| Formula | Space group | Theory | Result | observed |
|---|---|---|---|---|
| lanthanum rhodium telluride (LaRhTe) | No. 216 | PBE | density 7.94 g/cm³; cohesive energy 5.25 eV/atom | - |
| CuNbB2O6 | No. 148 | r2SCAN | density 4.64 g/cm³; energy above competing phases 133 meV/atom; cohesive energy 6.25 eV/atom | - |
| ScCu4Be intermetallic | No. 186 | r2SCAN | density 6.83 g/cm³; energy above competing phases 9 meV/atom; cohesive energy 4.10 eV/atom; states at Fermi level 0.44 per eV per atom | - |
| SrCd2 intermetallic | No. 194 | r2SCAN | density 6.30 g/cm³; energy above competing phases 29 meV/atom; cohesive energy 1.66 eV/atom; states at Fermi level 0.53 per eV per atom | - |
| Al2Si4O9F4 | C2 | r2SCAN | density 2.75 g/cm³; cohesive energy 6.15 eV/atom | - |
| monoclinic potassium hexabromostannate(IV) | - | PBE | density 3.43 g/cm³; energy above competing phases -29 meV/atom; cohesive energy 2.66 eV/atom | K2SnBr6 (phase not stated): density = 3.783 g/cm³ |
| Hf3B5C | No. 189 | r2SCAN | density 11.48 g/cm³; energy above competing phases 202 meV/atom; cohesive energy 7.22 eV/atom; states at Fermi level 0.21 per eV per atom | - |
| lithium iron niobium oxide (Li3FeNbO5) | No. 8 | r²SCAN+U | density 4.34 g/cm³; energy above competing phases 28 meV/atom | - |
| BaZnC4N4 | No. 13 | r2SCAN | density 2.54 g/cm³; energy above competing phases 316 meV/atom; cohesive energy 5.46 eV/atom | - |
| La2Cu2Ga intermetallic | No. 127 | r2SCAN | density 6.87 g/cm³; energy above competing phases 79 meV/atom; cohesive energy 4.01 eV/atom; states at Fermi level 0.66 per eV per atom | - |
| calcium osmium nitride (CaOsN2) | No. 166 | r²SCAN+rVV10 | density 9.36 g/cm³; energy above competing phases 157 meV/atom; cohesive energy 5.49 eV/atom; states at Fermi level 0.29 per eV per atom | - |
| ScPdZn2 intermetallic | No. 63 | r2SCAN | density 7.05 g/cm³; energy above competing phases 34 meV/atom; cohesive energy 3.32 eV/atom; states at Fermi level 0.53 per eV per atom | - |
| Ta3CAs | No. 63 | PBE | density 14.06 g/cm³; energy above competing phases 91 meV/atom; cohesive energy 7.54 eV/atom; states at Fermi level 0.43 per eV per atom | - |
| ZrCu2 intermetallic | No. 191 | r2SCAN | density 7.99 g/cm³; cohesive energy 4.65 eV/atom; states at Fermi level 0.43 per eV per atom | - |
| Co8O9 | P-31m | r²SCAN+U | density 6.25 g/cm³; energy above competing phases 110 meV/atom | - |
| TlCN | R3m | r2SCAN | density 6.29 g/cm³; energy above competing phases 374 meV/atom; cohesive energy 4.46 eV/atom | TlCN (CsCl type, Pm-3m): density = 5.96 g/cm³ |
| sodium cadmium arsenide (NaCdAs) | No. 62 | r2SCAN | density 5.14 g/cm³; energy above competing phases -99 meV/atom; cohesive energy 2.18 eV/atom | - |
| calcium difluoride | No. 70 | PBE | density 3.05 g/cm³; energy above competing phases 295 meV/atom; cohesive energy 5.03 eV/atom | CaF2 (Fm-3m): cohesive energy = 5.348 eV per atom (298 K, enthalpy of atomization at 25 C); CaF2 (fluorite, Fm-3m): density = 3.2 g/cm³ (colorless) |
| MnZrV2O8 | I-4m2 | r²SCAN+U | density 4.34 g/cm³; energy above competing phases 5 meV/atom | - |
| molybdenum hemicarbide | No. 164 | r2SCAN | density 9.04 g/cm³; energy above competing phases 66 meV/atom; cohesive energy 6.36 eV/atom; states at Fermi level 0.45 per eV per atom | density = 9.06 g/cm³ (Mo2C type, hexagonal, x-ray); Mo2C (β, hexagonal, P63/mmc): cohesive energy = 7.18 eV per atom (atomization energy from thermochemical data at 298 K) |
| Mn6Pt9Cu2Ga2 intermetallic | No. 99 | r2SCAN | density 13.85 g/cm³; energy above competing phases 59 meV/atom; cohesive energy 5.03 eV/atom; states at Fermi level 0.19 per eV per atom | - |
| LuPaPt2 intermetallic | No. 38 | PBEsol | density 15.82 g/cm³; states at Fermi level 0.79 per eV per atom | - |
| InSiI5 | No. 11 | r²SCAN+rVV10 | density 4.56 g/cm³; energy above competing phases 49 meV/atom; cohesive energy 2.56 eV/atom | - |
| CrSe2 | I-42d | PBE | density 4.20 g/cm³; energy above competing phases 283 meV/atom; cohesive energy 3.32 eV/atom; states at Fermi level 0.49 per eV per atom | - |